Simulation summary

Compound; Space group; System; Method; Remark; Result
monoclinic Au9Hf; C2/m, no. 12; (3 1 -1) face; the study of adsorption in HSE06 (starting from r2SCAN's structures); -; "adsorption energy of COOH by HSE06 -1.37 eV; adsorption energy of COOH less that of HCOO by HSE06 0.88 eV; adsorption energy of HCOO by HSE06 -2.25 eV"
rhombohedral AuGeAsTe; R3m, no. 160; (01-12) face; the study of adsorption in HSE06 (starting from r2SCAN+rVV10's structures); on one of two sides that nearly tie; adsorption energy of COOH by HSE06 -0.94 eV
trigonal Au8Hf; P-31m, no. 162; (0001) face; the study of adsorption in HSE06 (starting from r2SCAN's structures); -; "adsorption energy of COOH by HSE06 0.10 eV; adsorption energy of HCOO by HSE06 -0.01 eV; adsorption energy of COOH less that of HCOO by HSE06 0.11 eV"